{"formula": "hexagonal BaPd", "sg": "P6_3/mmc, #194", "xc": "r²SCAN", "shear modulus [GPa]": 15, "Young's modulus [GPa]": 39}
{"formula": "monoclinic Ni2O(SO4)", "sg": "C2/m, #12", "xc": "r²SCAN", "shear modulus [GPa]": 35.9, "Young's modulus [GPa]": 93.4}
{"formula": "tetragonal Ag2MgGeS4", "sg": "I-4, #82", "xc": "r²SCAN", "shear modulus [GPa]": 16, "Young's modulus [GPa]": 45}
{"formula": "cubic CoIrSb6", "sg": "Pn-3, #201", "xc": "r²SCAN", "shear modulus [GPa]": 67, "Young's modulus [GPa]": 164}
{"formula": "hexagonal LiBaIr", "sg": "P-6m2, #187", "xc": "r²SCAN", "shear modulus [GPa]": 17, "Young's modulus [GPa]": 44}
{"formula": "tetragonal Sc3Ni2Os4", "sg": "I4_1/amd, #141", "xc": "r²SCAN", "shear modulus [GPa]": 68, "Young's modulus [GPa]": 185}
{"formula": "orthorhombic TiVC2", "sg": "Pmmn, #59", "xc": "GGA-PBEsol", "shear modulus [GPa]": 213, "Young's modulus [GPa]": 516}
{"formula": "Ba3Mn7O10", "sg": "Pmmm", "xc": "r2SCAN+U", "shear modulus [GPa]": 54, "Young's modulus [GPa]": 141}